Calculated properties

Q: What does PBEsol give for the open [1$\bar{1}$00] step on the (0001) surface of Ti in P6$_{3}$/mmc, hexagonal (non-reconstructed (1 1 $\bar{2}$ 11) vicinal with single-height steps separating terraces of width 8.0 Å, per-step average over the alternating pair) (remark: the same calculation in r2SCAN+rVV10 missed its lab check)?
A: The step energy per repeat unit along the edge is 490 meV and the E$_{step}$ per unit length is 97.6 meV/Å.

Task: estimate the PBEsol result for the surface step with line direction [010] on the (100) plane of Co in Fm$\bar{3}$m, cubic (non-reconstructed (301) vicinal slab, 1 ML step height, 5.2 Å terrace width) (remark: the same calculation in r2SCAN+rVV10 missed its lab check).
Answer: step energy per repeat unit along the edge 399 meV and E$_{step}$ per unit length 115.3 meV/Å

Q: What does r²SCAN+rVV10 on rescaled PBEsol geometries give for the surface step with line direction [1$\bar{1}$0] on the (110) plane of MoSi$_{2}$ (C11b, no reconstruction, monolayer-high step from the (3 3 $\bar{2}$) vicinal surface, terrace width 11.7 Å, third lowest-energy edge termination in PBEsol at midway chemical potentials, lowest-coordinated atom Mo with 5 neighbours, 1 fewer Si atom per period than bulk crystal and terraces) (remark: this method missed its lab check; run without spin, though a magnetic state lies lower)?
A: The step-edge formation energy per repeat (Δμ at the centre of the window between the elemental limits) is 1408 meV, the step formation energy β per unit length (chemical potentials halfway between the elemental limits) is 311.3 meV/Å, the formation energy per step period at the chemical potential of elemental molybdenum is 1041 meV and the formation energy per step period at the chemical potential of elemental silicon is 1776 meV.

Task: estimate the r²SCAN+rVV10 on rescaled PBEsol geometries result for the open ledge along [11$\bar{2}$] on the (111) surface terminated by the N layer of TiN in Fm$\bar{3}$m, cubic (step one layer high on the unreconstructed (7 11 9) vicinal surface (terrace width 13.4 Å), edge termination ranked second in PBEsol energy at midway μ, least-coordinated atom N, 2-fold, same composition as bulk and terraces) (remark: this method missed its lab check; a single point with large forces left, so relaxing it would change the energy; may include a rearrangement that the flat terrace's cell can't make; the unreconstructed terrace may be unstable against steps).
Answer: step energy per repeat unit along the edge 1085 meV and E$_{step}$ per unit length 209.2 meV/Å

Q: What does RPBE on rescaled PBEsol geometries give for the step along [01-1] (that of faces tilted towards (111)) on the (211) surface of W in Im-3m (unreconstructed, one layer high, from the vicinal (533) surface with terraces 14.6 Å wide) (remark: the same calculation in r2SCAN+rVV10 missed its lab check; not converged with the slab's thickness or the k-mesh; depends on the convention for the terraces' area, here their perpendicular projection)?
A: The step energy per repeat unit along the edge is 368 meV and the E$_{step}$ per unit length is 81.3 meV/Å.